Q: What does DD-r2SCANH with spin-orbit coupling give for LiO5RbSi2 (space group P2_1, no. 4)?
A: The DD-r²SCANH direct–fundamental gap difference Eg,dir − Eg is 0.08 eV.

Q: What does r2SCAN meta-GGA give for elemental tin (space group Ia-3, no. 206)?
A: The density is 6.12 g/cc, the energy above the convex hull of competing phases is 99 meV atom⁻¹, the cohesive energy is 3.16 eV per atom and the D(EF) is 0.18 per eV per atom.
Measurements on Sn (I41/amd) find a cohesive energy of 3.14 eV per atom (0 K). Measurements on Sn (body-centred tetragonal, I41/amd) find a density of 7.28 g/cm³.